According to PBE, cubic WGe (space group P213, No. 198) has a volume of 15.7 Å³/atom.
According to PET-MAD-S 1.6 (machine-learned potential), trigonal ZnCdTe2 (space group P3m1, No. 156) (+1.5% axial strain in the [11-20] direction) has a volume of 31.9 Å³/atom.